Simulation summary

## a single Ru adatom on one layer of pseudomorphic Pd on Cu(111)
r²SCAN+rVV10 results
remark: this method missed its lab check on metal adatoms; a lower site may have been missed; the adatom is metastable, as it's lower once it enters or rearranges the surface; the adatom is partly embedded, or the surface buckles under it; the added element's arrangement is assumed
E_ads (vs. isolated atom, negative = bound): -3.833 eV